Calculated properties

[r²SCAN+rVV10] trigonal K2MgCoH6(11-20) surface (P-3m1), 8.6 Å thin film: theoretical E_g = 0.00 eV
[HISS] rhombohedral Ni4Zn(10-11) surface (R-3m), 6.5 Å thin film (remark: doubtful: the cells may be in different spin or electronic states, so their differences needn't come from the stated change): work function Φ = 4.32 eV
[GGA-PBEsol] L12 PtNi3 (Pm-3m), Al substituting for Ni, 1 in 24: DOS within ~0.4 eV of E_F = 1.473 states/eV per atom, spin polarization near the Fermi level = -46.91 %, total spin moment per cell = 16.68 Bohr magnetons, max. atomic spin moment m_s = 0.684 Bohr magnetons
[HSE] WOBr2I2 (C2/m), S substituting for Br, 25% S (remark: doubtful): DOS within ~0.4 eV of E_F = 0.402 states/eV per atom
[GGA-PBEsol] orthorhombic Ba2CuO3 (Immm), Mo(Cu), 1-in-5 replacement: DOS within ~0.4 eV of E_F = 0.236 states/eV per atom
[r²SCAN+rVV10+SOC] orthorhombic InSbTe3 (Pnma), sheet, 2 layers thick: theoretical E_g = 0.57 eV
[r²SCAN] L12 Pt3In, Pb(In), x_Pb = 12.5%: DOS within ~0.4 eV of E_F = 0.646 states/eV per atom
[r²SCAN+D3(BJ)] monoclinic HgO (C2/c), neutral H(i), supercell size: 36 atoms, chemical potential limit: Hg-rich: formation enthalpy = 0.09 eV
[HSE] Ti2AgAl3 (Cmmm): DOS within ~0.2 eV of E_F = 0.308 states/eV per atom
[r²SCAN] trigonal Ga3Al3N4P2 (P3m1), C(N) (site 3 of 4), 1-in-12 replacement: lattice constant a = 3.335 Å, c-axis length = 16.86 Å, mean dopant–neighbour distance over the 4 closest atoms = 1.981 Å, volume change per atom = -0.168 %
[HSE12s] Rh4Cu (R-3m), (10-11) surface, 4.6 Å film: DOS within ~0.2 eV of E_F = 0.779 states/eV per atom
[PET-MAD-S 1.6 (machine-learned potential)] tetragonal Ti2Pd2In (P4/mbm) (remark: without LO-TO splitting): highest-frequency Γ mode without LO–TO splitting = 268 1/cm
[GGA-PBEsol] BaRu2As2, (101) film, roughly 8 angstroms thick, using the ordered phase's crystallographic axes, outermost arsenic atoms replaced by antimony: work function Φ = 4.42 eV
[r²SCAN] ScOBr, Ti(Sc) in a sheet, 1-in-8 replacement: conduction band minimum below the vacuum level = 4.47 eV
[TM] BaSrAg2Sn12 (I4/mmm) (remark: doubtful: it includes the strain energy of another functional's geometry): E_form = -0.22 eV/atom
[HSE] tetragonal Tl4InBr5(100) surface (I4/m), 5.2 Å thin film: theoretical lowest direct band-gap energy E_dir = 3.281 eV
[r²SCAN] tetragonal Sc2MnPt9 (P4/mmm), neutral H(i), 24 atoms per supercell: DOS within ~0.4 eV of E_F = 0.617 states/eV per atom, spin polarization near the Fermi level = 10.79 %, total spin moment per cell = 9.45 Bohr magnetons, max. atomic spin moment m_s = 4.205 Bohr magnetons
[r²SCAN] triclinic Pt2Au13 (P-1), neutral V(Au) (site 4 of 7), supercell size: 30 atoms, chemical potential limit: Au-rich: formation enthalpy = 0.58 eV
[HSE] rhombohedral NiCuF6(11-20) surface (R-3), 4.9 Å thin film: magnetic moment per atom = 0.38 μB/atom
[GGA-PBEsol] tetragonal YBiV2O8(100) surface (I-4m2), 7.2 Å thin film: conduction band minimum below the vacuum level = 4.15 eV
[r²SCAN+rVV10] Ca2Cu3Zn (P63/mmc): volume = 17.4 Å^3/atom
[mBEEF] BaCa2Mg2Sn2 (R-3m), (10-11) surface, 4.3 Å film (remark: doubtful: it includes the strain energy of another functional's geometry): surface energy per unit area = 0.75 J/m^2
[HSE] PdSnSe3 (C2/m): theoretical largest spacing between adjacent energy levels near the Fermi level = 1.436 eV, theoretical energy of the lowest unoccupied state relative to the highest occupied state = 1.436 eV
[r²SCAN+SOC] hexagonal CaLaPt4Sn2 (P-6m2), Pb(Sn), 1-in-8 replacement: substitution energy = 0.84 eV
[r²SCAN] monoclinic Pt2ZnSi2 (C2/m): theoretical E_g = 0.00 eV
[optB88-vdW] trigonal Zr2TaNbTe8 (P-3m1), neutral Nb(Zr), 36 atoms per supercell: DOS within ~0.4 eV of E_F = 0.549 states/eV per atom
[HISS+SOC] cubic MgYHgTl(110) surface (F-43m), 12.7 Å thin film: work function Φ = 4.02 eV
[PET-OMat-S (machine-learned potential)] Mo3Si4C7 (R3m): Voigt–Reuss–Hill shear modulus = 81.88 GPa, Young's modulus (Voigt–Reuss–Hill average) = 216.9 GPa, elastic stiffness c11 = 328.6 GPa, elastic stiffness c12 = 136.4 GPa, elastic stiffness c13 = 124.9 GPa, elastic stiffness c33 = 439.0 GPa
[r²SCAN+rVV10] tetragonal Ta4Ir5 (I4/mmm), Cu(Ir) (next to 6 Ir and 6 Ta), 1-in-15 replacement: substitution energy = 1.72 eV
[mBEEF] monoclinic K2CdSbH(010) surface (P21/m), 9.6 Å thin film: valence band maximum below the vacuum level = 3.60 eV
[HSE] tetragonal MgZn2Te3(100) surface (I-4m2), 10.9 Å thin film: valence band maximum below the vacuum level = 5.88 eV
[GAM] orthorhombic MoIrAl (Imma): E_form = -0.29 eV/atom